a single Ga atom adsorbed on clean MgO(100) was studied in r2SCAN+rVV10, where its d(ad–O), shortest, most stable site equals 2.09 angstrom, its perpendicular height over the clean surface's highest atom, in the most favorable site equals 2.20 angstrom, its q$_{Bader}$ at the most stable adsorption site equals -0.06 e and its magnitude of the adatom's Hirshfeld magnetic moment (spin only) at the lowest-energy site equals 0.60 μB.